DFT results

HSE06@PBE predicts that a 2D sheet of SnPbSeTe has a computed band gap of 0.87 eV.